DFT results

1. AgCs₂Sb in Cmcm, #63: PET-OMat-S+D3(BJ) (machine-learned potential) formation energy from the elements -0.36 eV/atom
2. AgNaF₂ in R3̄m, #166: DFT-LDA formation energy from the elements -1.92 eV/atom
3. ordered SrMg₀.₅Zn₀.₅ in P4mm, #99: DFT (PBEsol) formation energy from the elements -0.03 eV/atom
4. SnZrTi₂S₈ in Cm, #8: HSE06+D3(BJ) formation energy from the elements -1.34 eV/atom
5. WTiSi2 in Imm2: DFT (r2SCAN) formation energy from the elements -0.27 eV/atom
6. AlZr₂HfC₄ in Pmmm, #47: DFT-LDA (remark: doubtful: it includes the strain energy of another functional's geometry) formation energy from the elements -0.46 eV/atom
7. SrH₄O₂Br₂ in C2/m, #12: MACE-MPA-0 (machine-learned potential) (remark: doubtful: it relaxed to a cell whose proportions differ from the given one's by over 8%) formation energy from the elements -1.58 eV/atom; vs measured: SrH4O2Br2 (phase not stated): formation enthalpy = -1330 kJ/mol, or -1.53 eV/atom (single crystal)
8. Ga₂Mn₃VC₂ in P3m1, #156: optPBE-vdW formation energy from the elements -0.27 eV/atom
9. AuK₄RbP₂ in R3̄m, #166: DFT (PBEsol) formation energy from the elements -0.36 eV/atom
10. Ni₆Pt₂Fe₂CuMn in I4mm, #107: BEEF-vdW (remark: doubtful: it includes the strain energy of another functional's geometry) formation energy from the elements -0.03 eV/atom
11. Sn₅Ge₂Pb₃ in Imm2, #44: DFT (r2SCAN) formation energy from the elements 0.12 eV/atom
12. In₂SbS in P4/mmm, #123: TM formation energy from the elements -0.27 eV/atom
13. Sn₂In₇ in P3̄1m, #162: DFT (r2SCAN) formation energy from the elements 0.05 eV/atom
14. AuCs₂I in Fm3̄m, #225: SCAN+rVV10 formation energy from the elements -1.16 eV/atom
15. SnInAu₆ in Fm3̄m, #225: DFT (r2SCAN) formation energy from the elements -0.03 eV/atom
16. Ga₂CuPd in P4/mmm, #123: SCAN+rVV10 (remark: doubtful: it includes the strain energy of another functional's geometry) formation energy from the elements -0.30 eV/atom
17. WV in Pm3̄m, #221: LAK formation energy from the elements -0.05 eV/atom
18. BaScTe2F in P4/mmm: DFT (PBEsol) formation energy from the elements -2.14 eV/atom
19. V3Ru2Ir in C2/m: DFT (r2SCAN) formation energy from the elements -0.32 eV/atom
20. Zn₂In₇ in P3̄1m, #162: MS-PBEl formation energy from the elements 0.07 eV/atom
21. NiRuMo₂ in P4/mmm, #123: revTPSS formation energy from the elements -0.02 eV/atom
22. L12 Pt₃Hf: SCAN formation energy from the elements -1.27 eV/atom; vs measured: Pt3Hf (P63/mmc): formation enthalpy = -513 kJ/mol, or -1.33 eV/atom (298 K)
23. Mg3ZnS2Te2 in Pmm2: DFT (PBEsol) formation energy from the elements -0.95 eV/atom
24. AlInO₃ in R32, #155: DFT-LDA (remark: doubtful: it includes the strain energy of another functional's geometry) formation energy from the elements -2.62 eV/atom
25. RuMoV₂ in Fm3̄m, #225: PET-OMat-S (machine-learned potential) formation energy from the elements -0.25 eV/atom
26. B₇N₅As₂ in I4̄m2, #119: MACE-MPA-0 (machine-learned potential) (remark: doubtful: it relaxed to a cell whose proportions differ from the given one's by over 8%) formation energy from the elements -0.46 eV/atom
27. NiNbSi₂ in P4/nmm, #129: DFT (r2SCAN) formation energy from the elements -0.59 eV/atom
28. Au₂HfMg in Fm3̄m, #225: DFT (PBEsol) formation energy from the elements -0.59 eV/atom
29. TlSr₂RbI₆ in R3, #146: DFT (PBEsol) formation energy from the elements -1.61 eV/atom
30. scheelite-type WPbO₄ in I4₁/a, #88: N12 formation energy from the elements -1.88 eV/atom; vs measured: formation enthalpy = -1122 kJ/mol (298 K)
31. AgAuRb₂Se₂ in C2/m, #12: DFT-LDA (remark: doubtful: it includes the strain energy of another functional's geometry) formation energy from the elements -0.62 eV/atom
32. C2Si3Ge5 in R3m: DFT (r2SCAN) formation energy from the elements 0.45 eV/atom